Calculated properties

When Ga$_\text{Bi}$ in BiSbTe$_3$ in P2/m (alloy with an ordered atomic arrangement) is calculated with DD-RSH-CAM, the closest gallium–tellurium distance, charge state 0 is 2.71 Å, the off-center displacement of Ga (charge state 0) is 0.41 Å, the closest gallium–tellurium distance, charge state -2 is 3.02 Å and the off-center displacement of Ga (charge state -2) is 0.04 Å.